Simulation summary

crystal & space group & case & method & remark & surface energy [J m-2] \\
\hline
(110) yttrium hexaboride surface & Pm-3m & 8.6 Å film & HISS & doubtful: it includes the strain energy of another functional's geometry & 3.14 \\